Calculated properties

[r2SCAN on r2SCAN+rVV10 geometries] monoclinic HfO₂(1̄11) fluorinated to 18.3 F atoms/nm², surface Hf atom (bonded to 4 F and 4 O; 2.2 Å below the adsorbate-free surface's top heavy atom) beside intact adsorbed trisilylamine, surface coverage 0.76 nm⁻² (remark: the surface is metastable, as it has a lower form; a bond of the surface opens): Bader charge of Hf (ground state) = 2.73 e, Bader charge of Hf (with the core hole, counting its charge) = 2.92 e